Formula; Case; Functional; Remark; Change in zero-point energy from the adsorbed initial state to the transition state [eV]; Zero-point vibrational energy (ZPVE) correction to the transition state energy with respect to the isolated reactants [eV]
α-cristobalite SiO2(101) surface with 4.9 single silanol groups/nm²; "reaction Ta-O-H* + SiH(NMe2)3 → Ta-O-SiH(NMe2)2* + HNMe2 (next cycle's ligand exchange; following O-H* + TaCl5 → O-TaCl4* + HCl and then O-TaCl4* + H2O → O-TaCl3(OH)* + HCl and then O-TaCl3(OH)* + H2O → O-TaCl2(OH)2* + HCl and then O-TaCl2(OH)2* + H2O → O-TaCl(OH)3* + HCl and then O-TaCl(OH)3* + H2O → O-Ta(OH)4* + HCl; the grafted Ta is bonded to one O and one OH of the surface), simulation cell of area 1.63 nm²"; r2SCAN+rVV10; the saddle covers only a later part of the step; 0.09; 0.11